Simulation summary

Compound	Symmetry	Case	Functional	Remark	Result
N-transfer step from adsorbed NBN to the Mo(110) surface, NBN* → BN* + N*	-	-	harmonic transition-state theory on rev-vdW-DF2	this method missed its lab check on barriers	log10 of the forward rate constant in s⁻¹ at 200 °C 2.9; log10 of the forward rate constant in s⁻¹ at 300 °C 4.8; log10 of the forward rate constant in s⁻¹ at 400 °C 6.0; base-10 logarithm of the per-site reverse rate constant in s⁻¹ at 300 °C and unit coverages 2.6
gaseous YF⁻	-	doublet, anion of: yttrium monofluoride	ωB97X-D3(BJ)	more diffuse functions might bind the anion more	Hirshfeld partial charge on yttrium -0.61 e; Hirshfeld partial charge on fluorine -0.39 e; integrated spin density on the Y atom (Hirshfeld partitioning) 1.00; integrated spin density on the F atom (Hirshfeld partitioning) 0.00
clean Cu(111)	-	reaction Hf(NEtMe)4 → C12H31HfN4* + H* (by C-H scission; Hf(NEtMe)4 = tetrakis(ethylmethylamido)hafnium), A = 1.48 nm², P = 10 Pa	transition-state theory on rev-vdW-DF2//r2SCAN+rVV10	this method missed its lab check on sticking probabilities; assumes that the H is carried off; with estimated vibrations	log10(r_net / s⁻¹) per site at 150 °C, competing reactions neglected 4.1; log10(r_net / s⁻¹) per site at 250 °C, competing reactions neglected 3.6; log10(r_net / s⁻¹) per site at 350 °C, competing reactions neglected 2.6; log10(r_net / s⁻¹) per site at 450 °C, competing reactions neglected 1.7
Si-I	-	Al–F defect pair (Al(Si)–F(i)), most stable configuration of each charge state	r²SCAN	-	relaxation volume ΔV_rel of the 0 charge state 17.4 Å³; formation energy sensitivity to equibiaxial tensile strain in the (001) plane for the defect with charge 0, ∂E_form/∂ε -133 meV/%; minimum ∂E_form/∂ε over orientations, uniaxial tension along [110] with lateral relaxation, charge state 0 -95 meV/%; dE_f/dε for uniaxial stress ∥ [110] (ε > 0 in tension, q = 0, max. over orientations) -30 meV/%
cubic CoSi2	Fm-3m	free-standing (111) slab, 3.07 nm thick,, 30 atomic layers, Si termination top and bottom, bulk-truncated d_12(Si–Co) = 0.77 Å, ordered H adatoms (8.2 nm⁻²) on the top face only	r²SCAN	-	DOS at E_F per conductor atom 0.346 states/(eV atom)
a (111) superlattice of perovskite SrTiO3 and CaZrO3	-	2 and 2 cation planes in turn, stress-free, space group R3, pseudocubic axes a ≤ b ≤ c	r2SCAN+rVV10	this method missed its lab check; the cell is polar, so this may be a frozen ferroelectric's response; omits the quantum motion that keeps real SrTiO3 non-polar	ω_soft (E ∥ a) 215 cm-1; soft-mode frequency (E ∥ b) 192 cm-1; soft-mode frequency (E ∥ c) 214 cm-1; soft-mode fraction of the ionic dielectric constant along a 0.10; soft-mode share of the b-axis lattice permittivity 0.13; fraction of the c-axis ionic permittivity due to the soft mode 0.18
rocksalt-structured AlN with 25% of its cation sites taken by Zn and 25% by Zr	-	cell and ions relaxed to zero stress, single Al24Zn12Zr12N48 SQS cell	LDA	the same calculation in r2SCAN+rVV10 missed its lab check	relative energy (wurtzite phase = 0) 143.7 meV per formula unit
gaseous Zr(OEt)4	-	name: tetraethoxozirconium	binary-encounter-Bethe (BEB) theory on Hartree-Fock orbitals with an ωB97M-V threshold	not checked against measurements; Hartree-Fock's electronic state may differ from DFT's	total electron-impact ionization cross section Q_ion(70 eV) 31.3 Å²; total electron-impact ionization cross section Q_ion(100 eV) 31.2 Å²; total electron-impact ionization cross section Q_ion(200 eV) 25.6 Å²; total electron-impact ionization cross section Q_ion(500 eV) 15.4 Å²; total electron-impact ionization cross section Q_ion(1000 eV) 9.39 Å²